DFT results

| compound | case | method | remark | total adsorption energy of both molecules before reaction, negative if bound [eV] | energy change of reaction, separated reactants to products after desorption [eV] | reaction energy before product desorption, relative to the separated reactants [eV] | E_des,total (both gaseous products) [eV] |
|---|---|---|---|---|---|---|---|
| a-SiO₂ with 4.1 OH/nm² | etch step (*O)SiF3 + HF(g) + NH3(g) → *OH + NH3(g) + SiF4(g) (HF breaking the last Si-O back bond, with NH3 as the proton's relay; once the site has reacted with 2 HF), 1.45 nm² cell, Si site starting with 1.56, 1.57 and 1.57 Å bonds to F and one 1.60 Å bond to O | RPBE//r2SCAN+rVV10 | not checked against measurements; one patch of a glass that a learned potential made; one site of one small amorphous model; the surface is metastable, as it has a lower form | -0.65 | -0.48 | -0.60 | 0.12 |